Calculated properties

Sc<sub>2</sub>Cr<sub>3</sub>Si<sub>4</sub> (No. 62), wavelength: 250, thickness: 10 | r²SCAN | minimum plasma energy over polarizations: 0.79 eV | second-highest principal plasma energy divided by the highest: 0.74 | optical reflectivity at a wavelength of 250 nm: 39 % | plasmonic quality factor −ε<sub>1</sub>/ε<sub>2</sub> at 250 nm: 0.00 | CIELAB lightness: 75 | CIELAB a*: 1
AgSrO<sub>2</sub> (No. 123) | r²SCAN+rVV10 | minimum plasma energy over polarizations: 0.73 eV | solar-weighted absorptance of a planar surface: 52 % | plasmonic quality factor −ε<sub>1</sub>/ε<sub>2</sub> at 633 nm: 0.48 | optical reflectivity at a wavelength of 633 nm: 52 %
In<sub>3</sub>TaSe<sub>2</sub> (No. 187), wavelength: 633, thickness: 10 | GGA-PBEsol | minimum plasma energy over polarizations: 1.19 eV | optical reflectivity at a wavelength of 633 nm: 68 % | plasmonic quality factor −ε<sub>1</sub>/ε<sub>2</sub> at 633 nm: 0.26 | CIELAB lightness: 85 | CIELAB a*: -2 | yellowness (b*): 9
Y<sub>2</sub>SbO<sub>2</sub> (No. 139) | r²SCAN+rVV10 | minimum plasma energy over polarizations: 0.33 eV | solar-weighted absorptance of a planar surface: 46 % | plasmonic quality factor −ε<sub>1</sub>/ε<sub>2</sub> at 633 nm: 0.00 | optical reflectivity at a wavelength of 633 nm: 64 % | visible light transmittance of a film 10 nm thick: 96 % | difference in %R between polarizations (λ = 633 nm): 65 points
LiBaBiTe (No. 129) | r²SCAN+rVV10 | minimum plasma energy over polarizations: 0.07 eV | solar-weighted absorptance of a planar surface: 51 % | plasmonic quality factor −ε<sub>1</sub>/ε<sub>2</sub> at 633 nm: 0.00 | optical reflectivity at a wavelength of 633 nm: 32 %
LiYSe (No. 166) | r²SCAN | minimum plasma energy over polarizations: 0.83 eV | solar-weighted absorptance of a planar surface: 70 % | visible light transmittance of a film 200 nm thick: 0.0 %
Sr<sub>2</sub>TaO<sub>4</sub> (No. 139) | r²SCAN+rVV10 | minimum plasma energy over polarizations: 0.68 eV | solar-weighted absorptance of a planar surface: 63 % | plasmonic quality factor −ε<sub>1</sub>/ε<sub>2</sub> at 633 nm: 0.00 | optical reflectivity at a wavelength of 633 nm: 26 %
MoTc<sub>3</sub>Al<sub>2</sub>B<sub>4</sub> (No. 38), wavelength: 633, thickness: 10 | r²SCAN | minimum plasma energy over polarizations: 2.50 eV | optical reflectivity at a wavelength of 633 nm: 52 % | plasmonic quality factor −ε<sub>1</sub>/ε<sub>2</sub> at 633 nm: 0.00 | CIELAB lightness: 79 | CIELAB a*: -2 | yellowness (b*): -2
MgTiPt<sub>2</sub> (No. 225), wavelength: 633, thickness: 10 | GGA-PBEsol | minimum plasma energy over polarizations: 5.35 eV | second-highest principal plasma energy divided by the highest: 1 | optical reflectivity at a wavelength of 633 nm: 48 % | plasmonic quality factor −ε<sub>1</sub>/ε<sub>2</sub> at 633 nm: 0.00 | CIELAB lightness: 75 | CIELAB a*: 0.00
RbMg<sub>2</sub>Sb<sub>2</sub> (No. 139) | r²SCAN | minimum plasma energy over polarizations: 1.96 eV | solar-weighted absorptance of a planar surface: 70 % | plasmonic quality factor −ε<sub>1</sub>/ε<sub>2</sub> at 555 nm: 0.00 | optical reflectivity at a wavelength of 555 nm: 26 % | visible light transmittance of a film 10 nm thick: 62 % | difference in %R between polarizations (λ = 555 nm): 6 points
ordered YHg<sub>0.5</sub>Zn<sub>1.5</sub> (No. 191), wavelength: 633, thickness: 10 | GGA-PBE | minimum plasma energy over polarizations: 4.06 eV | optical reflectivity at a wavelength of 633 nm: 54 % | plasmonic quality factor −ε<sub>1</sub>/ε<sub>2</sub> at 633 nm: 0.43 | CIELAB lightness: 72 | CIELAB a*: 8 | yellowness (b*): 4
SrCu<sub>2</sub>Ga (No. 166), wavelength: 555, thickness: 10 | GGA-PBEsol | minimum plasma energy over polarizations: 2.99 eV | second-highest principal plasma energy divided by the highest: 1 | spectral width of the transparent region above the lowest plasmon frequency: 0.00 eV | optical reflectivity at a wavelength of 555 nm: 59 % | plasmonic quality factor −ε<sub>1</sub>/ε<sub>2</sub> at 555 nm: 0.86 | CIELAB lightness: 81
LiMgCd<sub>2</sub> (No. 139), wavelength: 220, thickness: 10 | r²SCAN | minimum plasma energy over polarizations: 7.58 eV | lowest plasmon energy: 8.84 eV | CIELAB lightness: 95 | spectral bandwidth of optical hyperbolicity: 0.00 eV
MgPdSn (No. 216) | r²SCAN | minimum plasma energy over polarizations: 7.57 eV | solar-weighted absorptance of a planar surface: 20 % | plasmonic quality factor −ε<sub>1</sub>/ε<sub>2</sub> at 633 nm: 4.43 | optical reflectivity at a wavelength of 633 nm: 89 % | visible light transmittance of a film 10 nm thick: 68 % | difference in %R between polarizations (λ = 633 nm): 0 points
half-Heusler MgNiSb (F-43m), wavelength: 555, thickness: 10 | GGA-PBEsol | minimum plasma energy over polarizations: 5.90 eV | second-highest principal plasma energy divided by the highest: 1 | optical reflectivity at a wavelength of 555 nm: 22 % | plasmonic quality factor −ε<sub>1</sub>/ε<sub>2</sub> at 555 nm: 0.00 | CIELAB lightness: 57 | CIELAB a*: 12
Li<sub>15</sub>Cu<sub>8</sub>As<sub>6</sub> (No. 166), wavelength: 633, thickness: 10 | r²SCAN | minimum plasma energy over polarizations: 1.35 eV | second-highest principal plasma energy divided by the highest: 1 | optical reflectivity at a wavelength of 633 nm: 48 % | plasmonic quality factor −ε<sub>1</sub>/ε<sub>2</sub> at 633 nm: 0.00 | CIELAB lightness: 71 | CIELAB a*: 5
Bi<sub>2</sub>Ti<sub>2</sub>Po<sub>2</sub>S<sub>3</sub> (No. 187), wavelength: 633, thickness: 10 | r²SCAN | minimum plasma energy over polarizations: 2.77 eV | optical reflectivity at a wavelength of 633 nm: 69 % | plasmonic quality factor −ε<sub>1</sub>/ε<sub>2</sub> at 633 nm: 0.81 | CIELAB lightness: 80 | CIELAB a*: 14 | yellowness (b*): -6
O1-lithium titanium disulfide | r²SCAN+rVV10 | minimum plasma energy over polarizations: 1.27 eV | solar-weighted absorptance of a planar surface: 66 % | plasmonic quality factor −ε<sub>1</sub>/ε<sub>2</sub> at 633 nm: 0.00 | optical reflectivity at a wavelength of 633 nm: 18 %
TlTe<sub>2</sub> (No. 164), wavelength: 532, thickness: 10 | GGA-PBEsol | minimum plasma energy over polarizations: 7.46 eV | optical reflectivity at a wavelength of 532 nm: 91 % | plasmonic quality factor −ε<sub>1</sub>/ε<sub>2</sub> at 532 nm: 4.85 | CIELAB lightness: 96 | CIELAB a*: -2 | yellowness (b*): 5
HgTaS<sub>2</sub> (No. 57), wavelength: 1016, thickness: 10 | r²SCAN | minimum plasma energy over polarizations: 0.94 eV | second-highest principal plasma energy divided by the highest: 0.52 | spectral width of the transparent region above the lowest plasmon frequency: 0.00 eV | optical reflectivity at a wavelength of 1016 nm: 45 % | plasmonic quality factor −ε<sub>1</sub>/ε<sub>2</sub> at 1016 nm: 0.00 | CIELAB lightness: 55
HfVP (No. 139), wavelength: 450, thickness: 10 | GGA-PBEsol | minimum plasma energy over polarizations: 3.51 eV | optical reflectivity at a wavelength of 450 nm: 57 % | plasmonic quality factor −ε<sub>1</sub>/ε<sub>2</sub> at 450 nm: 0.25 | CIELAB lightness: 80 | CIELAB a*: 0.00 | yellowness (b*): 0.00
Sr<sub>2</sub>ReO<sub>3</sub>N (No. 71) | r²SCAN | minimum plasma energy over polarizations: 0.51 eV | solar-weighted absorptance of a planar surface: 50 % | plasmonic quality factor −ε<sub>1</sub>/ε<sub>2</sub> at 633 nm: 0.00 | optical reflectivity at a wavelength of 633 nm: 59 %
Sc2Nb3 (I4/mmm), wavelength: 633, thickness: 10 | GGA-PBE | minimum plasma energy over polarizations: 3.00 eV | optical reflectivity at a wavelength of 633 nm: 61 % | plasmonic quality factor −ε<sub>1</sub>/ε<sub>2</sub> at 633 nm: 0.35 | CIELAB lightness: 80 | CIELAB a*: 1 | yellowness (b*): 4
CaSn (No. 63) | r²SCAN | minimum plasma energy over polarizations: 2.29 eV | solar-weighted absorptance of a planar surface: 59 % | plasmonic quality factor −ε<sub>1</sub>/ε<sub>2</sub> at 633 nm: 0.00 | optical reflectivity at a wavelength of 633 nm: 45 % | visible light transmittance of a film 10 nm thick: 23 %